First-principles data

CePd2Al8 (space group C2/m) / PBEsol / net magnetic moment μ 0.05 μ_B/atom
GeMn2Rh3, (010) thin film, about 13 Å thick (on the ordered crystal's own axes), with Re for the outermost Mn / PBEsol (remark: doubtful) / net magnetic moment μ 1.06 μ_B/atom
MnRh2Al (space group Fm-3m), (110) surface, 8.4 Å film / HSE06 / net magnetic moment μ 1.26 μ_B/atom
AsCrTe(100) (space group Pca2_1, no. 29), 12.6 Å film / HSE12 / net magnetic moment μ 1.00 μ_B/atom
GeMn2(001) (space group I4/mmm, no. 139), 12.3 Å film / r2SCAN / net magnetic moment μ 1.64 μ_B/atom
AlCoTiV(110) (space group F-43m, no. 216), 10.5 Å film / TASK (remark: doubtful) / net magnetic moment μ 0.79 μ_B/atom
Cu2GdSi2(100) (space group I4/mmm, no. 139), 7.9 Å film / r2SCAN / net magnetic moment μ 1.49 μ_B/atom
FeCo8 (space group I4/mmm), (100) surface, 3.7 Å film / vdW-DF-cx+SOC / net magnetic moment μ 1.82 μ_B/atom